Simulation summary

We ran PBEsol on the band of the Zn-O stretch of OH bonded to Zn (mixed with the Zn-O stretch of O bonded to Si and Zn; motion of the slab's own bonds; one mode per cell) at the reacting site before the step Zn-O-H* + Hf(NMe2)4 → Zn-O-Hf(NMe2)3* + HNMe2 (earlier: ZnMe2 binds at O-H and loses Me as CH4, then H2O replaces the grafted group's Me with OH, releasing CH4) on (101)-oriented alpha-cristobalite SiO2 with 4.9 Q3 Si-OH surface sites per nm² (computational cell 1.6 nm² in area) and found that its mean length of the bonds involved in the stretch is 1.808 Å.